Computed values

Task: estimate the r²SCAN result for the neutral Cd self-interstitial in ordered CdS₀.₇₅Se₀.₂₅ (space group Pm) (32-atom cell, from the pure elements).
Answer: E_form 2.26 eV

Task: estimate the r²SCAN result for a neutral H interstitial in GeSi₄C₂ (space group Cm) (42-atom cell, from the pure elements).
Answer: E_form 0.49 eV

Task: estimate the TM result for a neutral Ba vacancy in BaZrP₂ (space group R3̄m) (28-atom cell, from the pure elements) (remark: doubtful: it includes the strain energy of another functional's geometry).
Answer: E_form 4.14 eV

Task: estimate the r2SCAN+rVV10 result for a neutral Pb vacancy (site 1 of 3) in SrPb₃Ti₄O₁₂ (space group Amm2) (40-atom cell, from the pure elements).
Answer: E_form 4.67 eV